Computed values

| crystal | space group | system | method | result |
|---|---|---|---|---|
| PdAg3 | - | (100) film, about 10 Å thick | PBE | calculated band gap 0.00 eV |
| ThAu2Al2 | P4/nmm | La substituting for Th, 25% La | r2SCAN | lattice constant a 4.414 Å; lattice constant c 10.41 Å; mean distance from the doped site to its 16 nearest neighbours 3.401 Å; change in volume per atom 0.757 % |
| rhombohedral ZrSiC2(11-20) surface | R3m, No. 160 | 6.6 Å thin film | optB88-vdW | electron affinity 2.87 eV |
| orthorhombic In2Al2As3P | Fmm2, No. 42 | neutral As vacancy defect (Vac_As) (site 2 of 2), 40-atom supercell, elemental reference states | PBE | defect formation energy 2.98 eV |
| monoclinic TaMoSe2S2 | Cm, No. 8 | - | r2SCAN+rVV10 | density of states within about 0.2 eV of the Fermi level 0.462 states/eV per atom |
| PbSiGe2 | R3m | (11-20) surface, 12.7 Å film | r2SCAN+SOC | work function 4.65 eV |
| tetragonal In2GaAs3(100) surface | I-4m2, No. 119 | 8.4 Å thin film | LDA | ionization potential 5.05 eV |
| tetragonal ordered SrSe0.5S0.5 | P4/mmm, No. 123 | - | HSE03 | calculated band gap 3.02 eV |
| ZnO | P42/mnm | (100) surface, 5.5 Å film | PBEsol | surface energy 0.62 J/m² |
| monoclinic Li3Mg2(100) surface | C2/m, No. 12 | 21.6 Å thin film | PBE | mean distance to the nearest neighbour 2.921 Å; distance between the film's outermost nuclei 19.27 Å; shortest distance between two atoms 2.888 Å |
| monoclinic CuAlI4 | C2/m, No. 12 | - | PBE+D3(BJ) | bulk modulus 20 GPa |
| Ga4P2AsSb | R3m | (11-20) surface, 4.1 Å film | PBE | surface energy 0.40 J/m² |